Simulation summary

Calculations on Ga1 H4 In1 P4 Zn1 (I-4, No. 82) with derived from a search for surface states (r²SCAN) yield a surface-to-bulk band gap ratio (semilocal DFT) of 90 %.
With derived from a search for surface states (r²SCAN), we obtain for Be4 S1 Se3 (Pmn2_1, No. 31) (remark: may differ on a face or cut of like energy) a surface-to-bulk band gap ratio (semilocal DFT) of 93 %.
Calculations on Al1 In2 Mg3 P3 S1 Se2 (Pmn2_1, No. 31) with derived from a search for surface states (r²SCAN+rVV10) (remark: may differ on a face or cut of like energy) yield a surface-to-bulk band gap ratio (semilocal DFT) of 100 %.
With derived from a search for surface states (r²SCAN+rVV10), we obtain for As2 In6 S1 Se5 (Pmm2, No. 25) a surface-to-bulk band gap ratio (semilocal DFT) of 100 %.
Calculations on Be1 Ge1 N2 (Pbam, No. 55) with derived from a search for surface states (r²SCAN) yield a surface-to-bulk band gap ratio (semilocal DFT) of 99 %.
With derived from a search for surface states (r²SCAN), we obtain for BeSi4O9 (C2) a surface-to-bulk band gap ratio (semilocal DFT) of 86 %.
Calculations on Be2 Ga1 N4 P1 (I-42m, No. 121) with derived from a search for surface states (r²SCAN) yield a surface-to-bulk band gap ratio (semilocal DFT) of 55 %.
With derived from a search for surface states (r²SCAN+rVV10), we obtain for Be2 Mg1 Te4 Zn1 (Pc, No. 7) (remark: may differ on a face or cut of like energy) a surface-to-bulk band gap ratio (semilocal DFT) of 100 %.
Calculations on CdRe2O8 (cadmium perrhenate) (Pa-3, No. 205) with derived from a search for surface states (r²SCAN) yield a surface-to-bulk band gap ratio (semilocal DFT) of 86 %.
Calculations on In2Si2O7 (indium disilicate) (P2_1/c, No. 14) with derived from a search for surface states (r²SCAN) yield a surface-to-bulk band gap ratio (semilocal DFT) of 84 %.
Calculations on ZnSO4 (zinc sulfate) (Pna2_1, No. 33) with derived from a search for surface states (r²SCAN) (remark: may differ on a face or cut of like energy) yield a surface-to-bulk band gap ratio (semilocal DFT) of 94 %.
With derived from a search for surface states (r²SCAN), we obtain for Au1 O2 Y1 (P6_3/mmc, No. 194) a surface-to-bulk band gap ratio (semilocal DFT) of 95 %.